Calculated properties

gaseous SiOBr (name: bromooxosilicon) was studied in G0W0@ωB97X-D3(BJ)//ωB97X-D3(BJ) (remark: not checked against measurements), where its binding energy of occupied level 7 (counted from the highest, with levels of like energy grouped) equals 13.0 eV, its binding energy of occupied level 8 (counted from the highest, with levels of like energy grouped) equals 13.8 eV, its binding energy of occupied level 9 (counted from the highest, with levels of like energy grouped) equals 15.9 eV, its binding energy of occupied level 10 (counted from the highest, with levels of like energy grouped) equals 16.6 eV, its binding energy of occupied level 11 (counted from the highest, with levels of like energy grouped) equals 25.3 eV and its binding energy of occupied level 12 (counted from the highest, with levels of like energy grouped) equals 28.8 eV.
Within DFT-r2SCAN, P trapped at a vacancy of W in tungsten carbide (WC) [P-6m2] (P coordinated by 3 C and 1 W) (remark: not checked against measurements; the small cell strains the interstitial, raising its energy) is found to have a binding energy of interstitial P to the vacancy (positive if they attract, without zero-point energy) of 6.75 eV and a binding energy of interstitial P to the vacancy (positive if they attract, with zero-point energy) of 6.79 eV.
Within LAK with a full core hole on r²SCAN geometries, an O atom (of a hydroxyl; neighbours Ga at 1.91 Å (which has 4 O), Ga at 1.94 Å (5 O); H at 0.970 Å; 0.97 Å from the defect) at interstitial H (charge +1; as a hydroxyl; nearest metals Ga at 2.4 Å, Ga at 2.5 Å, Ga at 2.9 Å, Ga at 3.0 Å and Ga at 3.0 Å) in a-Ga-Zn-O (cation ratio Ga:Zn = 5:1) (broadened by 1 eV, energy scale aligned to the experimental peak of ZnO) (remark: not checked against measurements; a learned potential made the glass) is found to have a peak cross-section of the O K-edge absorption (1st of 2 peaks) of 1.86 Mb and a peak cross-section of the O K-edge absorption (2nd of 2 peaks) of 0.72 Mb.
Within RPBE ΔSCF on r²SCAN+rVV10 geometries, a Cl atom (in ClW; bonded to W) of reacted WCl5 (split into ClW (on Ta) and 4 × Cl (on Ta)) on bare Ta(110) (coverage 0.81 per nm²) (remark: not checked against measurements; other products may be lower) is found to have a core-level Cl 2p3/2 binding-energy shift (relative to Cl bonded to H in gaseous HCl, after adding the adsorbate-free surface's work function) of -4.44 eV.
Within rev-vdW-DF2, an ordered monolayer of the thiol C2H6S (R-SH → RS* + H*, R = ethyl, H* on a surface anion) on bare rutile TiO2(110) (2.61 molecules per nm², 1 per cell) (remark: this kind of calculation missed its lab check; sensitive to the slab's thickness; protons moved, so the layer isn't quite the equation's product) is found to have a monolayer thickness (from the uncoated surface's top atom to the molecules', not counting H) of 2.5 Å.
Within optB88-vdW//rev-vdW-DF2, the reaction Al(CH3)3* + MoF6* → Al(CH3)3F* + MoF5* on Mo(111) (remark: this method puts whole depositions too far uphill) is found to have a reaction energy (each species adsorbed separately) of -1.28 eV.
Within DFT-r2SCAN, S on Zn's site at the perfect screw dislocation in zinc sulfide (ZnS) [F-43m] (Burgers vector 1/2⟨110⟩, line along ⟨110⟩, core structure: shuffle set, in the middle of a six-membered ring, one defect per 15.2 Å of line) (remark: this method missed its lab check in Si; the core shifts or is rebuilt, so it depends on the defects' spacing) is found to have a binding energy to the dislocation (positive if they attract, Fermi level at mid-gap, charge -2 at the core and 0 in the bulk) of 2.44 eV, a binding energy to the dislocation (positive if they attract, charge +1) of 1.85 eV, a binding energy to the dislocation (positive if they attract, charge 0) of 1.99 eV, a binding energy to the dislocation (positive if they attract, charge -1) of 2.10 eV and a binding energy to the dislocation (positive if they attract, charge -2) of 3.05 eV.
A surface O atom (bonded to 3 Hf, and to B of the adsorbate; 2.7 Å below the adsorbate-free surface's top heavy atom) beside intact adsorbed BF3 on amorphous HfO2 with 6.7 F per nm² (coverage 0.84 per nm²) was studied in r²SCAN on r²SCAN+rVV10 geometries (remark: one small patch, and a learned potential made the glass; the surface is metastable, as it has a lower form), where its Bader charge of O (ground state) equals -1.47 e and its Bader charge of O (with the core hole, counting its charge) equals -0.87 e.
Within RPBE at r²SCAN's lattice, a pair made of a fluorine-on-oxygen substitution and an yttrium-on-hafnium substitution in hafnon (hafnium silicate) (charge 0, Cs symmetry, local vibrational mode: the only one, mainly a stretch of Si-F, in a phonon gap) (remark: its lab check passed, but had no case like this) is found to have a harmonic wavenumber of 746 cm-1.
Within PBEsol on HSE06 geometries, a pair made of a copper-on-zinc substitution and a magnesium-on-zinc substitution in zinc oxide (ZnO) (charge +1, spin 1, about C1 symmetry, nucleus: Cu with 4 O at 1.89 to 1.90 Å, part of the defect and with the most spin) (remark: transition-metal guests' couplings missed their lab check; the orbital term is left out, and may be large) is found to have an axial ⁶³Cu hyperfine coupling b (A∥ = a + 2b) of 41.4 MHz.
Within harmonic transition-state theory on rev-vdW-DF2, the reaction Hf(HN(CH3)2)Cp(NH)* → HfCp(NH)* + HN(CH3)2* on Hf/N-terminated HfN(100) (remark: this method missed its lab check on barriers) is found to have a log10 of the forward rate constant in s⁻¹ (200 °C) of 11.0, a log10 of the forward rate constant in s⁻¹ (300 °C) of 11.3, a log10 of the forward rate constant in s⁻¹ (400 °C) of 11.5 and a log10 of the backward rate constant in s⁻¹ (300 °C, per site at unit coverages) of 5.0.
Within r²SCAN+rVV10, a C atom (in C11H20O2; bonded to O and 2 C, and to C of the surface) of reacted 2,2,6,6-tetramethyl-3,5-heptanedione (enol) (turned into C12H23O2 (with CH3 from the slab, on Si)) on OSiMe3- and OH-terminated amorphous SiO<sub>2</sub> (2.1 and 2.1 per nm², respectively) (surface concentration Γ = 0.69 nm⁻²) (remark: one small patch, and a learned potential made the glass; the surface is metastable, as it has a lower form; other products may be lower) is found to have a bond length C-O of 1.45 Å, a shortest bond length C-C of 1.51 Å, a longest bond length C-C of 1.57 Å, a bond length C-C (to the surface) of 1.53 Å and a height above the adsorbate-free surface's top heavy atom of 0.7 Å.